Within r²SCAN+D3(BJ), a neutral vacant Pt site (VPt) (4-fold site) in Al4PdPt3Sr2 (P-4m2, #115) (30-atom host supercell) is found to have a mean density of states in a window of roughly ±0.4 eV centred on EF of 0.446 states/eV per atom. Within r2SCAN, a neutral vacant Al site (VAl) in Al2CoTa (P4/mmm, #123) (32-atom host supercell) is found to have an average outward breathing displacement of the defect's nearest neighbours of 0.007 Å and a displacement d_max of the most displaced host atom of 0.059 Å.